DFT results

With MACE-MPA-0 (machine-learned potential), we obtain for a Co dopant on a Fe site in LaFeCN in P4/nmm, no. 129 (1 in 8) a substitution energy of -0.2 eV.
Calculations on a Cd dopant on a Cu site in AgCu2I4 in P-42m, no. 111 (1 in 8) with r²SCAN yield a substitution energy of -1.4 eV.
With HSE06, we obtain for Sr substituting for Lu in LuIr3B2 in P6/mmm (1 in 6) a substitution energy of 1.2 eV.
With PBEsol, we obtain for an In dopant on a Sn site in FrSnTe3 in P-1, no. 2 (1 in 6) a substitution energy of 0.2 eV.
With r2SCAN+SOC, we obtain for a Hf dopant on a Sc site (8-fold site) in YSc4Ir5 in P4/mmm, no. 123 (1 in 16) (remark: doubtful: it includes the strain energy of another functional's geometry) a substitution energy of 0.0 eV.
Calculations on an Y dopant on a vanadium site in Ba3V2O8 in R-3m, no. 166 (1 in 4) with vdW-DF (remark: doubtful: it includes the strain energy of another functional's geometry) yield a substitution energy of 4.2 eV.
With LDA, we obtain for a Cs dopant on a Rb site in RbH3O2 in Cmc2_1, no. 36 (1 in 6) (remark: doubtful: it includes the strain energy of another functional's geometry) a substitution energy of 0.0 eV.
Calculations on an Al dopant on an In site in HfPd2In in P4/mmm, no. 123 (under +1.6% of biaxial strain in the (001) plane (on the ordered crystal's own axes), 1 in 8) with PBEsol yield a substitution energy of -0.1 eV.
With GAM, we obtain for Nb substituting for V in VWRh6 in P-6m2 (1 in 6) (remark: doubtful: it includes the strain energy of another functional's geometry) a substitution energy of -0.6 eV.
With MACE-MPA-0+D3(BJ) (machine-learned potential), we obtain for a Ti dopant on a W site (site 2 of 2) in WMoS3Se in P-6m2, no. 187 (1 in 6) a substitution energy of -0.9 eV.
With HSE06, we obtain for a Te dopant on a Sb site in Sc2AsSb in R-3m, no. 166 (1 in 7) (remark: doubtful: it includes the strain energy of another functional's geometry) a substitution energy of -0.9 eV.
With HSE06, we obtain for an Ag dopant on a Cu site in MgCu2In in P6_3/mmc, no. 194 (1 in 12) a substitution energy of 0.1 eV.
Calculations on a Bi dopant on an Al site (site 1 of 2) in Al4Zr2C5 in R-3m, no. 166 (1 in 12) with r²SCAN yield a substitution energy of 4.0 eV.
Calculations on Au substituting for Cu in Ba2CuO4 in I4/mmm (1 in 5) with HSE06 (remark: doubtful: the cells may differ in a second way, such as a distortion that only some of them made, so their differences needn't come from the stated change) yield a substitution energy of -0.4 eV.
Calculations on P substituting for S (site 3 of 4) in Hg2Zn3S4Se in Cm (1 in 20) with LDA (remark: doubtful: it includes the strain energy of another functional's geometry) yield a substitution energy of 1.9 eV.
Calculations on a Zn dopant on a Cu site in ZrCuGaGe in P4/nmm, no. 129 (1 in 8) with SOGGA yield a substitution energy of 0.0 eV.
Calculations on a P dopant on a B site in AlB2-type ScB2 (1 in 16) with AM05 (remark: doubtful: it includes the strain energy of another functional's geometry) yield a substitution energy of -0.4 eV.
Calculations on an As dopant on a Zn site (6-fold site) in tetragonal Zn2TiO4 (1 in 8) with MACE-MPA-0 (machine-learned potential) yield a substitution energy of 2.4 eV.
Calculations on N substituting for B in Ta2Co6B in Fm-3m (1 in 4) with r²SCAN yield a substitution energy of 1.0 eV.
With LDA, we obtain for In substituting for Ga in CdGaNO in Pca21 (1 in 8) (remark: doubtful: it includes the strain energy of another functional's geometry) a substitution energy of 1.4 eV.
With r²SCAN, we obtain for a Ge dopant on an Al site in Ir3RhAl4 in I4/mmm, no. 139 (1 in 16) a substitution energy of 2.6 eV.
Calculations on a P dopant on a Si site (site 4 of 10) in SnGe2Si5 in P3m1, no. 156 (1 in 30) with HSE06 yield a substitution energy of 0.5 eV.
Calculations on a Ba dopant on a Sr site in SrSc2Te4 in P2_1/m, no. 11 (1 in 4) with rev-vdW-DF2 (remark: doubtful: it includes the strain energy of another functional's geometry) yield a substitution energy of -0.2 eV.
With AM05, we obtain for an Y dopant on a Sc site in ScRhIn5 in P4/mmm, no. 123 (1 in 4) (remark: doubtful: it includes the strain energy of another functional's geometry) a substitution energy of -0.5 eV.
With HSE06, we obtain for Re substituting for V in A15 V3Sn in Pm-3n (1 in 24) a substitution energy of -0.4 eV.
Calculations on a Hf dopant on a Zr site in ZrPdAs in P31m, no. 157 (1 in 9) with HSE06 yield a substitution energy of 0.4 eV.
Calculations on Zn substituting for Al in MoAl in Fd-3m (1 in 16) with PET-OMat-S (machine-learned potential) yield a substitution energy of 0.7 eV.
With PBEsol, we obtain for Be substituting for Ni in Ni2B in I4/mcm (1 in 16) a substitution energy of -0.2 eV.
With HSE06, we obtain for a Be dopant on a Si site in AlB2-type YSi2 (1 in 16) a substitution energy of -0.9 eV.
Calculations on Hf substituting for Nb in TiNb2Mo3 in P4/mmm (1 in 8) with r2SCAN+rVV10 yield a substitution energy of 0.4 eV.
With PBEsol, we obtain for a Ba dopant on a Cs site (10-fold site) in CsPH in P1, no. 1 (1 in 12) a substitution energy of 0.0 eV.
With LDA, we obtain for Br substituting for O in HfGeO4 in I41/a (1 in 16) (remark: doubtful: it includes the strain energy of another functional's geometry) a substitution energy of 7.0 eV.